First-principles data

With r2SCAN, we obtain for Ni4O5 [Cmcm, no. 63] a maximum on-site magnetic moment of 1.68 μB, a magnetisation μ_0M of 0.01 T, an absolute spin polarisation at the Fermi level of 36 % and a FM stabilisation energy against the most favourable competing order of -120 meV per magnetic atom.
With r2SCAN, we obtain for O3ReSr [Imma, no. 74] a maximum on-site magnetic moment of 1.18 μB, a magnetisation μ_0M of 0.00 T and a FM stabilisation energy against the most favourable competing order of -425 meV per magnetic atom.
Calculations on Br4I2MoSc [Pmma, no. 51] with r²SCAN+rVV10 yield a maximum on-site magnetic moment of 2.01 μB, a magnetisation μ_0M of 0.00 T and a FM stabilisation energy against the most favourable competing order of -216 meV per magnetic atom.
Calculations on AsMnNY [Pmmn, no. 59] with r2SCAN yield a maximum on-site magnetic moment of 3.72 μB, a magnetisation μ_0M of 0.00 T, an absolute spin polarisation at the Fermi level of 0.0 % and a FM stabilisation energy against the most favourable competing order of -199 meV per magnetic atom.
Calculations on N2NaW [P63/mmc, no. 194] with r2SCAN yield a maximum on-site magnetic moment of 0.20 μB, a magnetisation μ_0M of 0.00 T, an absolute spin polarisation at the Fermi level of 0.0 % and a FM stabilisation energy against the most favourable competing order of 0.0 meV per magnetic atom.
With r²SCAN+rVV10, we obtain for Cd2Mn3Te5 [Cm] a maximum on-site magnetic moment of 4.37 μB, a magnetisation μ_0M of 0.00 T and a FM stabilisation energy against the most favourable competing order of -82 meV per magnetic atom.
Calculations on La2MnS5Tl [I4/mcm, no. 140] with r2SCAN yield a maximum on-site magnetic moment of 3.59 μB, a magnetisation μ_0M of 0.21 T, an absolute spin polarisation at the Fermi level of 100 % and a FM stabilisation energy against the most favourable competing order of 11 meV per magnetic atom.
With r2SCAN, we obtain for KLaO6Tc2 [P4/mmm, no. 123] a maximum on-site magnetic moment of 1.38 μB, a magnetisation μ_0M of 0.00 T and a FM stabilisation energy against the most favourable competing order of -399.7 meV per magnetic atom.